Calculated properties

Cd$_2$Zn$_5$Te$_7$ (No. 160) by MACE-MPA-0 (machine-learned potential) → volume per atom 32 Å³ per atom
VSe (P-6m2) by PBEsol+DMFT → largest local d moment surviving at long times in the paramagnet 0.560 μB, largest unscreened (instantaneous) d-shell local moment 2.045 μB, quasiparticle mass enhancement 1.547
HfNiRhIn (F-43m), on the lattice of HfRuRhIn by DFT (r2SCAN) → magnetization M 0.0 Bohr magnetons per atom
Sc$_2$ZrTiIn$_2$ (No. 164) by DFT (r2SCAN) → DOS within ~0.4 eV of E$_F$ 0.595 states/eV per atom, DOS spin polarization near E$_F$ 11.41 %, maximum phonon frequency at Γ (simulation cell) 236.9 cm^-1, maximum local spin moment 1.812 μB
Mg$_2$Hg$_3$Se$_3$Te$_2$ (No. 160), -3% (0001) biaxial strain by DFT (PBEsol) → lowest optical phonon frequency at Γ (imaginary shown as negative) 15.14 cm^-1
ScTlSe2 (P63/mmc) by DD-RSH-CAM → calculated energy gap 1.2 eV
Mg5ZnS2Se2Te2 (P1) by PET-MAD-S 1.6 (machine-learned potential) → shear sound speed (polycrystalline) 2.338 km/s, Debye characteristic temperature from elastic data 261.5 K
PbGeSiN$_4$ (No. 74) by SCAN (remark: doubtful: it includes the strain energy of another functional's geometry) → E$_f$ 0.3 eV per atom
Ga$_3$Al$_3$N$_2$Sb$_4$ (No. 156) by LAK → DOS within ~0.4 eV of E$_F$ 0.172 states/eV per atom
Sr3STe2 (C2/m) by hybrid DFT (HSE06) → calculated energy gap 2.4 eV
MgGe$_2$O$_5$ (No. 63) by TM (remark: doubtful: the cell isn't fully relaxed) → E$_f$ -2.0 eV per atom
Te$_4$As$_3$PI$_4$ (No. 156), +0.8% strain applied along the [1$\bar{1}$00] axis by rVV10 → elastic strain energy 0.309 meV/atom, σ (uniaxial, tension positive) 0.392 GPa